compound, symmetry, case, functional, remark, result
2H-WSe2, P63/mmc, Ge on W's site, r²SCAN+rVV10, this charge state isn't settled, Bader charge of the Ge atom (defect charge 0) 0.78 e
zinc blende gallium arsenide, F-43m, germanium incorporated on the arsenic sublattice (Ge_As), r2SCAN, -, Bader charge of the Ge atom (defect charge 0) -0.39 e; Bader charge of the Ge atom (defect charge -1) -0.43 e
hexagonal boron nitride, -, germanium incorporated on the boron sublattice (Ge_B), r²SCAN+rVV10, -, Bader charge of the Ge atom (defect charge +1) 2.18 e; Bader charge of the Ge atom (defect charge 0) 1.61 e; Bader charge of the Ge atom (defect charge -1) 1.16 e
normal spinel magnesium aluminate, -, germanium incorporated on the aluminum sublattice (Ge_Al), r2SCAN, -, Bader charge of the Ge atom (defect charge +1) 2.54 e; Bader charge of the Ge atom (defect charge -1) 1.28 e